Simulation summary

[LAK with a full core hole on r²SCAN geometries] a-InZnO (In:Zn = 1:3), random O atom, non-defective (remark: such values missed their lab check; a learned potential made the glass): onset of the O K-edge absorption (where the cross-section reaches 0.25 Mb, with 1 eV broadening, calibrated to ZnO's measured peak, mean over the 11 sites where it's bonded to 1 In and 3 Zn) = 531.80 eV, onset of the O K-edge absorption (where the cross-section reaches 0.25 Mb, with 1 eV broadening, calibrated to ZnO's measured peak, mean over the 6 sites where it's bonded to 4 Zn) = 532.12 eV, centroid of the O K-edge absorption (over 528 to 548 eV, with 1 eV broadening, calibrated to ZnO's measured peak, mean over 32 sites) = 538.45 eV, centroid of the O K-edge absorption (over 528 to 548 eV, with 1 eV broadening, calibrated to ZnO's measured peak, lowest of 32 sites) = 538.03 eV, centroid of the O K-edge absorption (over 528 to 548 eV, with 1 eV broadening, calibrated to ZnO's measured peak, highest of 32 sites) = 539.04 eV, scatter (1σ) of the centroid of the O K-edge absorption (over 32 sites) = 0.20 eV
[LAK with a full core hole on r²SCAN geometries] amorphous In2O3, O atom (neighbours In at 2.13 Å (which has 5 O), In at 2.24 Å (5 O), In at 2.29 Å (5 O), In at 2.52 Å (6 O); 2.71 Å from the defect) at an O vacancy (charge +2; the missing O was bonded to 3 In; nearest metals In at 2.2 Å, In at 2.4 Å, In at 2.6 Å, In at 3.2 Å and In at 3.6 Å), 1 eV broadening, energy scale calibrated to ZnO's measured peak (remark: such values missed their lab check; a learned potential made the glass): onset of the O K-edge absorption (where the cross-section reaches 0.25 Mb) = 530.89 eV, centroid of the O K-edge absorption (over 528 to 548 eV) = 537.84 eV, peak energy of the O K-edge absorption (1st of 5 peaks) = 532.4 eV, peak energy of the O K-edge absorption (2nd of 5 peaks) = 535.7 eV, peak energy of the O K-edge absorption (3rd of 5 peaks) = 538.1 eV, peak energy of the O K-edge absorption (4th of 5 peaks) = 541.2 eV